First-principles data

At the hybrid DFT (HSE06) level, WTi<sub>2</sub>Si<sub>2</sub> (P4/mbm) shows a density of states within about 0.2 eV of the Fermi level of 0.281 states/eV per atom.
According to HSE12+SOC, Al<sub>5</sub>PAsSb<sub>3</sub> (R3m) has a volume of 26.0 Å³/atom.
According to DFT (r2SCAN), SnBaRb<sub>2</sub>I<sub>6</sub> (R3) has a mean electronic relative permittivity of 3.578, a long-wavelength refractive index (mean over directions) of 1.892 and a birefringence (extraordinary less ordinary index) of -0.004.
At the DFT (r2SCAN) level, Au2Ag3In (P-6m2) shows a density of states within about 0.2 eV of the Fermi level of 0.233 states/eV per atom, a Drude plasma energy (mean over directions) of 7.402 eV, a Drude plasma energy (in the basal plane) of 7.283 eV, a Drude plasma energy (along c) of 7.635 eV, a resistivity times mean free path, ρλ (mean over directions) of 11.86 10⁻¹⁶ Ω m² and a resistivity times mean free path, ρλ (in the basal plane) of 11.56 10⁻¹⁶ Ω m².